Calculated properties

Calculations on Pᵢ in ZrSiO₄ (space group I4₁/amd) with DFT-HSE06 (remark: a lower state may be missing; this method missed its lab check) yield a lowest stable charge of -3 e.
Calculations on Pd_In in Al₃InAs₄ (space group P4̄3m) (ordered phase of the alloy) with DFT-HSE06 (remark: a charge may not be stable) yield a lowest stable charge of -3 e.
Calculations on Pd_Hf in 1T-HfS₂ (space group P3̄m1) with DFT-HSE06 (remark: a further charge may be stable; a lower state may be missing) yield a lowest stable charge of -2 e.
Calculations on Bi_Zn in Zn₃MgSe₄ (space group P4̄3m) (ordered phase of the alloy) with DFT-HSE06 (remark: a lower state may be missing; a charge may not be stable; a further charge may be stable) yield a lowest stable charge of -1 e.
Calculations on Ag_Al in Al₇ScN₈ (space group Cm) (ordered compound, not a random alloy, Wyckoff site 2a, 4 × N at d_avg = 1.91 Å) with DD-RSH-CAM (remark: a further charge may be stable) yield a lowest stable charge of -2 e.
Calculations on Cᵢ in AlInP₂ (space group P4̄m2) with r2SCAN with HSE06 band edges (remark: a lower state may be missing) yield a lowest stable charge of -1 e.
With DD-RSH-CAM, we obtain for Moᵢ in Ge₄Se₃S (space group P1̄) (ordered phase of the alloy) (remark: a lower state may be missing; a charge may not be stable; a further charge may be stable; this method missed its lab check) a lowest stable charge of -2 e.